Computed values

crystal & symmetry & case & method & remark & result \\
\hline
Si(OH)$_{3}$(NHBH$_{2}$) + H$_{2}$O → BH$_{2}$(NH$_{2}$) + Si(OH)$_{4}$ (in water) & - & undissociated molecules at 1 mol/L in pure water, no explicit solvent & r²SCAN-D4/SMD//B3LYP-D4 & checked against only a few measurements & Gibbs energy of reaction at 25 °C -60.5 kJ/mol \\
wurtzite ZnO & P63mc & N on O's site next to N on O's site, charge -1, spin 1/2, about Cs symmetry & r²SCAN on HSE06 geometries & - & net spin on all the N atoms 0.72 electrons; net spin on all the O atoms 0.11 electrons; net spin on all the Zn atoms 0.17 electrons \\
Hf$_{0.5}$Zr$_{0.5}$O$_{2}$ (monoclinic, P21/c) & - & clamped to the polar phase's (111) plane at +1% biaxial strain, in its own lowest orientation, one quasi-random Hf16Zr16O64 cell & r²SCAN & not checked against measurements & mean static permittivity (at fixed strain) 20.0; static permittivity normal to the film (at fixed strain, with its long axis at about 55° to the film's normal, its twofold axis at about 55° to the film's normal and the normal within its obtuse angle) 21.3; mean optical permittivity 4.88; lowest principal static permittivity (at fixed strain) 17.1; middle principal static permittivity (at fixed strain) 21.0; highest principal static permittivity (at fixed strain) 22.0 \\
NbCl$_{5}$ on fluorinated α-Al$_{2}$O$_{3}$(0001), bridging F density 15.3 × 10¹⁴ cm⁻² & - & coverage 0.73 per nm², intact & r²SCAN+rVV10 & - & net Bader charge on the adsorbate 0.03 e; vacuum level shift on adsorption -0.19 eV \\